Computed values

Ir in Fm-3m, La migration by the vacancy mechanism, on Ir's site, paired with a vacancy of Ir by r2SCAN meta-GGA (remark: this method missed its lab check on differences between solutes; may not be converged with the cell's size) -> diffusion activation energy at the equilibrium vacancy concentration 2.99 eV, Ea for diffusion at constant cv 1.34 eV
interstitial H in the near-interface region of the Al₂O₃/GaN(0001) system, in a-Al₂O₃, 3.7 Å from interface 1 with the Ga face (0001) of GaN, relaxed with 1 O bond(s) at charge +1 and 2 Al bond(s) at charge -1 by HSE06 hybrid DFT (remark: one site in one model) -> net spin magnetic moment in charge state -1 0.00 μB, closest-neighbor bond length of the H atom, to Al, charge state -1 1.609 Å, IAO charge of the H atom, charge state -1 -0.28 e